First-principles data

Within MACE-MPA-0 (machine-learned potential), CrCS (Pmn2₁, No. 31) (remark: doubtful: it relaxed to a cell whose proportions differ from the given one's by over 8%) is found to have a polycrystalline shear modulus in the Voigt-Reuss-Hill approximation of 31.99 GPa, a VRH Young's modulus of 83.27 GPa, a Poisson's ratio (Hill) of 0.301, a polycrystalline P-wave velocity of 5.048 km s⁻¹, a polycrystalline shear wave velocity of 2.692 km s⁻¹ and a Debye temperature from elastic wave velocities of 390.6 K.

Within MACE-MPA-0 (machine-learned potential), Ir₂RhAl₃ (P-3m1, No. 164) is found to have a polycrystalline shear modulus in the Voigt-Reuss-Hill approximation of 107.3 GPa, a VRH Young's modulus of 280.2 GPa, a highest Γ-point phonon frequency of the simulation cell of 309.6 cm-1, a mixing energy relative to IrAl and RhAl in the Pm-3m structure of -1.710 meV atom⁻¹, a Poisson's ratio (Hill) of 0.305 and a polycrystalline P-wave velocity of 5.758 km s⁻¹.

Within PBE+D4, the (001) surface of MgO (Fm-3m) (8.5 Å film) is found to have a valence band maximum below the vacuum level of 5.2 eV. When MgO (Fm-3m) is measured, the ionisation energy is 6.7 eV (MIES).

Within TPSS, a (11-20)-oriented film of Ga₂AlP₂Sb (around 8 Å in thickness, indices relative to the ordered structure's axes, outermost Sb exchanged for As) is found to have a valence band maximum below the vacuum level of 5.2 eV.

the Li₂HOI (001) surface (Pnma, No. 62) (film 6.6 angstroms in thickness) was studied in hybrid DFT (HSE06), where its valence band maximum below the vacuum level equals 6.7 eV.

Br on the Se site (Br_{Se}) (site 3 of 3) in TiMo₃Se₃Te₅ (P3m1, No. 156) (site fraction 1/9) was studied in rev-vdW-DF2, where its energy of substitution equals 0.5 eV.

the bcc K (001) surface (film 10.4 angstroms in thickness) was studied in DFT (r2SCAN), where its surface energy σ equals 0.1 J m-2. In experiments on K (Im-3m), the mean surface energy is 0.12 J/m².

Fe₂PtPd (Pmmm, No. 47) was studied in PET-OMat-S (machine-learned potential), where its K_0 equals 43 GPa.